compound & system & theory & remark & vacancy-hop activation energy relative to Ru self-diffusion (migration barrier difference minus binding energy) [eV] \\
\hline
Ru-site Ag in amorphous Ru50Ta50 & arithmetic mean over sites & PBEsol on r2SCAN geometries & the same calculation in r2SCAN missed its lab check; a learned potential made the glass; only 1 site gave a value; sites were chosen for an easy hop of the host's atom & -0.62 \\
Ru-site Cu in amorphous Ru70Ta30 & arithmetic mean over sites & RPBE on r2SCAN geometries & the same calculation in r2SCAN missed its lab check; a learned potential made the glass; sites were chosen for an easy hop of the host's atom & -0.26 \\
Ru-site Ir in amorphous Ru50Ti50 & arithmetic mean over sites & r²SCAN & this method missed its lab check; a learned potential made the glass; sites were chosen for an easy hop of the host's atom & -0.18 \\
Ru-site Al in amorphous Ru72B28 & arithmetic mean over sites & r²SCAN & this method missed its lab check; a learned potential made the glass; some hops differ from the host atom's; sites were chosen for an easy hop of the host's atom & -0.50 \\
Ru-site Al in amorphous Ru70Ta30 & arithmetic mean over sites & r²SCAN & this method missed its lab check; a learned potential made the glass; sites were chosen for an easy hop of the host's atom & -0.37 \\
Ru-site Mo in amorphous Ru50Ti50 & arithmetic mean over sites & PBEsol on r2SCAN geometries & the same calculation in r2SCAN missed its lab check; a learned potential made the glass; sites were chosen for an easy hop of the host's atom & -0.03 \\
Ru-site Cu in amorphous Ru72B28 & arithmetic mean over sites & r²SCAN & this method missed its lab check; a learned potential made the glass; some hops differ from the host atom's; sites were chosen for an easy hop of the host's atom & -0.41 \\
Ru-site Cu in amorphous Ru50Ti50 & arithmetic mean over sites & r²SCAN & this method missed its lab check; a learned potential made the glass; sites were chosen for an easy hop of the host's atom & -0.09 \\
Ru-site W in amorphous Ru80P20 & arithmetic mean over sites & RPBE on r2SCAN geometries & the same calculation in r2SCAN missed its lab check; a learned potential made the glass; sites were chosen for an easy hop of the host's atom & -0.21 \\